We ran r²SCAN on Ti6SiN4 (Cmcm) and found that its heat of formation is -1.62 eV per atom.
When neutral V_Cd in BaCdO2 (Pnma) is calculated with r²SCAN, the vacancy-induced change in total magnetic moment is 1.3 μ_B.
When NbH (Cmme) is calculated with r²SCAN, the bulk modulus is 187 GPa.
When CoRh2O4 (Fd-3m) is calculated with r2SCAN+U, the net magnetization is 0.00 Bohr magnetons per atom.